Simulation summary

Compound & Space group & System & Theory & Remark & Result \\
\hline
hexagonal SiC (carborundum) & P63mc, hexagonal & 4H phase, stretched in the [0001] direction, transverse and shear stresses relaxed & HSE06 on r2SCAN geometries & on a coarse k-mesh that may miss the band edges & bandgap at the r2SCAN peak stress 2.57 eV \\
Ge (germanium) & Fd-3m, cubic & ordered alloy with Si substituting for 1 of 8 Ge atoms, Ge7Si (P-43m), uncharged cell, pure shear stress on (111) along [11-2], other stresses zero & HSE06 on r2SCAN geometries & on a coarse k-mesh that may miss the band edges & HOMO–LUMO gap at the maximum r2SCAN stress (zero if the dopant introduces carriers) 0.00 eV \\
cubic Si (elemental silicon) & Fd-3m, cubic & tensile loading in the [221] direction, uniaxial stress state & HSE06 on r2SCAN geometries & on a coarse k-mesh that may miss the band edges & bandgap at the r2SCAN peak stress 0.00 eV \\
Σ15 (5-12)[11-2] symmetric tilt grain boundary in diamond-cubic C & - & - & DFT-HSE06 & from thin grains and few k-points, so it can be tenths of an eV off; a lower structure may exist & theoretical bandgap 5.31 eV; highest occupied level relative to the bulk valence band maximum -0.28 eV; lowest empty level relative to the bottom of the bulk conduction band -0.32 eV \\
hexagonal GaN (gallium mononitride) & P63mc, hexagonal & WZ, (10-10)[-12-10] shear loading, other σij = 0 & DFT-r2SCAN & on a k-mesh that may miss the band edges & theoretical Eg at 0% strain in shear 2.31 eV; theoretical Eg at 1.4% strain in shear 2.26 eV; theoretical Eg at 3.5% strain in shear 2.20 eV; theoretical Eg at 7% strain in shear 2.08 eV; theoretical Eg at 10.5% strain in shear 1.95 eV; theoretical Eg at 14% strain in shear 1.83 eV \\
cubic InP (indium monophosphide) & F-43m, cubic & shear plane (001), shear direction [110], remaining stresses zero & HSE06 on r2SCAN geometries & on a coarse k-mesh that may miss the band edges & bandgap at the r2SCAN peak stress 0.00 eV \\
AlN (aluminium nitride) & P63mc, hexagonal & ordered alloy with S substituting for 1 of 8 N atoms, hexagonal wurtzite, P3m1-symmetric Al8N7S cell with no net charge, stretched along [0001], free of lateral and shear stress & HSE06 on r2SCAN geometries & on a coarse k-mesh that may miss the band edges & HOMO–LUMO gap at the maximum r2SCAN stress (zero if the dopant introduces carriers) 0.00 eV \\
cubic MgO (magnesium monoxide) & Fm-3m, cubic & shear plane (001), shear direction [100], remaining stresses zero & DFT-r2SCAN & on a coarse k-mesh that may miss the band edges & bandgap at the r2SCAN peak stress 3.92 eV \\
hexagonal Si3N4 (trisilicon tetranitride) & P63/m, hexagonal & β-Si3N4-type lattice, compressed along [10-10], other strains unconstrained & HSE06 on r2SCAN geometries & on a coarse k-mesh that may miss the band edges & bandgap at the r2SCAN peak stress 4.49 eV \\
WSe2 & P63/mmc & cleavage on the (0001) plane, 2H polytype, cut between atomic planes 3.25 Å apart, with Se outermost on both sides & r2SCAN+rVV10 & on a k-mesh that may miss the band edges & theoretical energy gap Eg with the separation across the cleavage plane rigidly increased by 1.05 Å 1.21 eV; theoretical energy gap Eg with the separation across the cleavage plane rigidly increased by 1.4 Å 1.22 eV; theoretical energy gap Eg with the separation across the cleavage plane rigidly increased by 1.9 Å 1.23 eV; theoretical energy gap Eg with the separation across the cleavage plane rigidly increased by 2.6 Å 1.24 eV; theoretical energy gap Eg with the separation across the cleavage plane rigidly increased by 3.6 Å 1.25 eV \\
trigonal SiO2 (silicon(IV) oxide) & P3121, trigonal & α-quartz type, under purely uniaxial tensile stress along [2-1-13] & HSE06 on r2SCAN geometries & the indices depend on the axes' setting, which may be turned 180° about c from the usual one; on a coarse k-mesh that may miss the band edges & bandgap at the r2SCAN peak stress 4.10 eV \\